r2SCAN+rVV10 predicts that Sn5Sb4Te (Immm) has a stiffness matrix element C11 of 95.9 GPa, a stiffness matrix element C12 of 16.5 GPa, a stiffness matrix element C13 of 59.3 GPa, a stiffness matrix element C22 of 143 GPa, a stiffness matrix element C23 of 20.5 GPa and a stiffness matrix element C33 of 93.3 GPa.
r²SCAN gives NbS (I41md) a DOS at E_F of 0.52 per eV per atom.